Calculated properties

| compound | case | theory | remark | result |
|---|---|---|---|---|
| oxygen vacancy near the a-Al₂O₃/a-In₃GaZn₂O₈ interface | 0.4 Å deep in a-In₃GaZn₂O₈, measured from interface 1 | HSE06 | one site in one model; one charge is only metastable; a lower structure may be missing; this method missed its lab check | transition level above valence band of amorphous In3GaZn2O8 (+2/+1) 3.99 eV |
| O_i point defect near the interface of a-HfO₂ on a-In₃GaZn₂O₈ | 5.8 Å into the amorphous In3GaZn2O8 from interface 2, bonded to 1 O at charge +2, bonded to 1 Ga + 2 In + 1 Zn at charge -2 | HISS | one site in one model; includes a wider rearrangement of the stack; the defect moves or rebonds away from this site; not converged with the cell's size; the same calculation in HSE06 missed its lab check | transition level above valence band of amorphous In3GaZn2O8 (+2/0) 1.60 eV |